Simulation summary

r2SCAN gives a (210)-oriented surface of TiFeIrSi (space group F-43m) a surface formation energy of 2.3 J/m2.
r²SCAN+rVV10 predicts that a (11-20)-oriented surface of MgMnCo$_3$Ge (space group P6$_3$mc) has a surface formation energy of 2.0 J/m2.
r2SCAN predicts that a (112)-oriented surface of Mn$_6$AlGe (space group P4/mmm) has a surface formation energy of 1.6 J/m2.
r2SCAN gives a (121)-oriented surface of AgNiPd$_3$Se$_4$ (space group P2$_1$) (NM calculation) a surface formation energy of 0.7 J/m2.